Computed values

## interstitial H near the interface of amorphous HfO2 on amorphous SiO2, 4.0 Å into the amorphous SiO2 from interface 2, bonded to 1 O at charge +1, bonded to 1 Si at charge -1
HSE06 results
remark: one site in one model; this method missed its lab check
isotropic H-1 hyperfine coupling of the atom with the most spin (charge state 0): 1452.0 MHz

## e + MnH(CO)₃ → CO + MnH(CO)₂+ + 2e (dissociative ionization, gas phase)
ωB97M-V//ωB97X-D3(BJ) results
remark: not checked against measurements; a ground state's spin is unsure
thermochemical threshold energy at 0 K: 7.37 eV

## Si, (Zn(Si)–B(Si)) defect complex, charge 0, spin 1/2, about Cs symmetry, nucleus: Zn with 3 Si at 2.34 to 2.42 Å, part of the defect, 2.42 Å from the atom with the most spin
PBEsol on HSE06 geometries results
remark: the ground state is unsure; probably depends on the cell's size; the isotropic part lacks core polarization
isotropic ⁶⁷Zn hyperfine coupling a: -5.48 MHz
axial ⁶⁷Zn hyperfine coupling b (A∥ = a + 2b): 6.54 MHz

## Cl⁻ binding to [IrCl₂(H₂O)₄]⁺ in water (giving [IrCl₃(H₂O)₃] + H₂O)
ωB97M-V/SMD//B3LYP-D4 with 12 explicit outer waters results
remark: this method missed its lab check; the method's mean absolute error on like measurements is 1.8 log units
log10 of the binding constant at 25 °C: 2.8
standard Gibbs energy of reaction at 25 °C: -15.7 kJ/mol